{"formula": "Cu", "case": "(110)-oriented film, around 10 Å in thickness", "xc": "GGA-PBEsol", "work function φ [eV]": 4.59}